| crystal | case | method | remark | single-atom adsorption strength relative to the gas-phase atom (higher = more strongly bound) [eV] |
|---|---|---|---|---|
| a single Au adatom on bare Si(100), with buckled dimers (p(2×2)) | unreacted with the surface | HSE06+D3(BJ)//r2SCAN+rVV10 | the same calculation in r2SCAN+rVV10 missed its lab check; may include a change of the surface itself; the program warned about an electronic state | 3.39 |
| isolated Ir atom on TiN(111) capped with a complete layer of F on the lattice sites of the next N layer | any adsorbate–surface reaction included | RPBE | the same calculation in r2SCAN+rVV10 missed its lab check; it reacts with the surface, and a lower structure may well be missing; an idealized termination | 4.07 |